First-principles data

Q: What does DFT-LDA give for Zn2MgO3 [Cm] (biaxial ε∥ = -1.5%, (001) plane)?
A: The energy relative to the unstrained cell is 3.332 meV/atom and the mean in-plane stress, positive in tension is -2.775 GPa.

Task: estimate the PET-OMAD-S (machine-learned potential) result for ordered Mg0.5Zn0.5Se [P4/mmm] (shear strain of +2.25% between the [110] and [001] directions).
Answer: energy relative to the unstrained cell 1.115 meV/atom and shear stress 0.811 GPa

Task: estimate the GGA-PBE result for NbLiO3 [C2/m] (biaxial ε∥ = +1%, (001) plane).
Answer: energy relative to the unstrained cell 1.350 meV/atom and mean in-plane stress, positive in tension 1.958 GPa

Q: What does MACE-MPA-0 (machine-learned potential) give for double perovskite CuSr2TeO6 (under biaxial strain of +2.4% in the (001) plane, other dimensions fixed)?
A: The energy relative to the unstrained cell is 10.98 meV/atom and the mean in-plane stress, positive in tension is 5.263 GPa.

Task: estimate the SevenNet-0+D3(BJ) (machine-learned potential) result for ordered In0.25Ga0.75Se0.625S0.375 [P3m1] (+1.6% [11-20] uniaxial strain, lateral dimensions fixed).
Answer: energy relative to the unstrained cell 1.525 meV/atom and uniaxial stress, positive in tension 1.206 GPa

Q: What does PET-MAD-S 1.6 (machine-learned potential) give for Zr4HfCN4 [R3m] (biaxial ε∥ = +3%, (0001) plane)?
A: The energy relative to the unstrained cell is 27.19 meV/atom and the mean in-plane stress, positive in tension is 11.73 GPa.

Q: What does MACE-MPA-0 (machine-learned potential) give for InBAlN3 [P21] (uniaxial [010] strain of -2.4%)?
A: The energy relative to the unstrained cell is 3.933 meV/atom and the uniaxial stress, positive in tension is -5.231 GPa.

Task: estimate the r²SCAN+rVV10 result for h-BN [P63/mmc] (+3.6% [1-100] uniaxial strain, lateral dimensions fixed).
Answer: energy relative to the unstrained cell 30.92 meV/atom and uniaxial stress, positive in tension 30.61 GPa

Q: What does PET-OMat-S (machine-learned potential) give for wurtzite Si0.5Ge0.5 (biaxial ε∥ = +2.4%, (10-10) plane)?
A: The energy relative to the unstrained cell is 12.37 meV/atom and the mean in-plane stress, positive in tension is 3.663 GPa.

Task: estimate the MACE-MPA-0 (machine-learned potential) result for MoWC [Pnc2] (uniaxial [100] strain of +3%).
Answer: energy relative to the unstrained cell 11.36 meV/atom and uniaxial stress, positive in tension 9.549 GPa

Task: estimate the PBE+D3(BJ) result for WMoS2Se2 [P3m1] (+1.2% shear strain between [11-20] and [0001]).
Answer: energy relative to the unstrained cell 0.195 meV/atom and shear stress 0.268 GPa

Q: What does DFT-LDA give for ordered Mg0.5Zn0.5O [P3m1] (biaxial ε∥ = +0.5%, (0001) plane)?
A: The energy relative to the unstrained cell is 0.311 meV/atom and the mean in-plane stress, positive in tension is 1.012 GPa.

Task: estimate the PET-OMat-S (machine-learned potential) result for Fe7Mn [P2/m] (biaxial ε∥ = +2%, (001) plane).
Answer: energy relative to the unstrained cell 7.836 meV/atom and mean in-plane stress, positive in tension 5.384 GPa

Q: What does GGA-PBE give for VInCs4P4 [I222] (shear strain of +6.75% between the [010] and [100] directions)?
A: The energy relative to the unstrained cell is 7.305 meV/atom and the shear stress is 0.961 GPa.

Q: What does GGA-PBEsol give for MoW2Si6 [Fmmm] (uniaxial [001] strain of -0.75%)?
A: The energy relative to the unstrained cell is 1.083 meV/atom and the uniaxial stress, positive in tension is -3.497 GPa.

Task: estimate the GGA-PBE result for cubic Li2S (biaxial ε∥ = +1.2%, (110) plane).
Answer: energy relative to the unstrained cell 1.087 meV/atom and mean in-plane stress, positive in tension 1.096 GPa

Q: What does GGA-PBEsol give for antifluorite Na2Se (uniaxial [001] strain of +2%)?
A: The energy relative to the unstrained cell is 1.179 meV/atom and the uniaxial stress, positive in tension is 0.776 GPa.

Task: estimate the PET-MAD-S 1.6 (machine-learned potential) result for TlCr2 [I4/mmm] (biaxial ε∥ = -3%, (001) plane).
Answer: energy relative to the unstrained cell 15.67 meV/atom and mean in-plane stress, positive in tension -5.552 GPa

Task: estimate the PBEsol+D3(BJ) result for LiNO3 [R-3c] (+1% uniaxial strain along [11-20]).
Answer: energy relative to the unstrained cell 0.300 meV/atom and uniaxial stress, positive in tension 1.008 GPa

Task: estimate the rigid-ion Morse (force field) result for ordered Sn0.25Ge0.25Si0.5O2 [Cmm2] (uniaxial [100] strain of +2.4%).
Answer: energy relative to the unstrained cell 6.085 meV/atom and uniaxial stress, positive in tension 8.338 GPa

Task: estimate the PET-OMat-S (machine-learned potential) result for VHfN2 [P-6m2] (biaxial ε∥ = +1.2%, (0001) plane).
Answer: energy relative to the unstrained cell 4.353 meV/atom and mean in-plane stress, positive in tension 5.667 GPa

Q: What does MACE-MPA-0 (machine-learned potential) give for wurtzite MgO [P63mc] (biaxial ε∥ = -1.5%, (11-20) plane)?
A: The energy relative to the unstrained cell is 2.795 meV/atom and the mean in-plane stress, positive in tension is -2.385 GPa.

Task: estimate the PET-OMat-S (machine-learned potential) result for ordered Al0.625Ga0.375N [P-4] (under biaxial strain of -3.6% in the (100) plane, other dimensions fixed).
Answer: energy relative to the unstrained cell 39.82 meV/atom and mean in-plane stress, positive in tension -17.29 GPa

Task: estimate the PET-OMAD-S (machine-learned potential) result for ordered Ba0.5Sr0.5TiO3 [Fm-3m] (shear strain of +1.5% between the [110] and [001] directions).
Answer: energy relative to the unstrained cell 1.012 meV/atom and shear stress 1.772 GPa

Q: What does PET-OMat-S (machine-learned potential) give for ordered Hf0.25Zr0.75O2 [P-4m2] (biaxial ε∥ = +2.25%, (100) plane)?
A: The energy relative to the unstrained cell is 8.492 meV/atom and the mean in-plane stress, positive in tension is 4.870 GPa.

Task: estimate the MACE-MPA-0+D3(BJ) (machine-learned potential) result for ordered Sc0.6In0.4N [R-3m] (biaxial ε∥ = -1.5%, (0001) plane).
Answer: energy relative to the unstrained cell 7.933 meV/atom and mean in-plane stress, positive in tension -7.429 GPa

Task: estimate the revPBE+D3 result for ordered Cd0.5Zn0.5O [P-4m2] (uniaxial [100] strain of -1.5%).
Answer: energy relative to the unstrained cell 0.570 meV/atom and uniaxial stress, positive in tension -0.892 GPa

Task: estimate the GFN1-xTB (tight binding) result for Ni2CoSi6 [P-3m1] (under biaxial strain of +1.5% in the (0001) plane, other dimensions fixed).
Answer: energy relative to the unstrained cell 5.574 meV/atom and mean in-plane stress, positive in tension 3.692 GPa

Q: What does GGA-PBEsol give for ordered AlP0.5As0.5 [R3m] (biaxial ε∥ = +1.5%, (0001) plane)?
A: The energy relative to the unstrained cell is 5.017 meV/atom and the mean in-plane stress, positive in tension is 2.472 GPa.

Q: What does SevenNet-l3i5 (machine-learned potential) give for 2H-SiC [P63mc] (-1.5% [11-20] uniaxial strain, lateral dimensions fixed)?
A: The energy relative to the unstrained cell is 2.932 meV/atom and the uniaxial stress, positive in tension is -6.008 GPa.

Q: What does MACE-MPA-0+D3(BJ) (machine-learned potential) give for a two-dimensional structure of ordered Hf0.5Zr0.5Se2 (uniaxial strain of +1.2% in the sheet plane, transverse to the shortest primitive vector)?
A: The energy relative to the unstrained cell is 1.194 meV/atom and the uniaxial stress, positive in tension is 0.768 N/m.

Task: estimate the GGA-PBEsol result for ordered CuIn0.5Al0.5Se2 [I-4] (+3% [100] uniaxial strain, lateral dimensions fixed).
Answer: energy relative to the unstrained cell 5.269 meV/atom and uniaxial stress, positive in tension 2.541 GPa